Simulation summary

BLYP predicts that NbTiO4 (space group No. 119) has a DOS within ~0.2 eV of EF of 0.601 states/eV per atom, a DOS spin polarization near EF of 70.55 % and a largest local magnetic moment (spin contribution) of 0.462 μ_B.
r2SCAN meta-GGA gives SrAu5 (space group No. 191) (remark: doubtful) a DOS within ~0.2 eV of EF of 0.381 states/eV per atom.
DFT-LDA gives TaNiAl2 (space group No. 225) a DOS within ~0.2 eV of EF of 0.811 states/eV per atom and an average vF of 3.033 10⁵ m/s.
PW91 gives CoCuGe2 (space group No. 31) ((100) in-plane biaxial strain of +1%, no out-of-plane cell relaxation) a DOS within ~0.2 eV of EF of 0.405 states/eV per atom.
r2SCAN meta-GGA predicts that Sn5Si (space group No. 156) (remark: doubtful) has a DOS within ~0.2 eV of EF of 0.042 states/eV per atom.
DFT (PBEsol) predicts that NiAs-type CuSn (space group P63/mmc) has a DOS within ~0.2 eV of EF of 0.313 states/eV per atom, an average vF of 11.31 10⁵ m/s, a Voigt–Reuss–Hill shear modulus of 40.03 GPa, a Hill-averaged Young's modulus of 104.9 GPa, an elastic constant C11 of 133.5 GPa and an elastic constant C12 of 83.15 GPa.
DFT (PBE) predicts that BaSrRu2O6 (space group Imm2) (-2.4% biaxial strain in the (001) plane) has a DOS within ~0.2 eV of EF of 0.410 states/eV per atom, a DOS spin polarization near EF of -32.51 %, a largest local magnetic moment (spin contribution) of 1.308 μ_B, a strain-induced change in total energy of 14.00 meV per atom and an average in-plane normal stress (+ tensile, − compressive) of -7.239 GPa.
DFT-LDA gives ZrNbSi2 (space group No. 47) a DOS within ~0.2 eV of EF of 0.574 states/eV per atom and an average vF of 5.134 10⁵ m/s.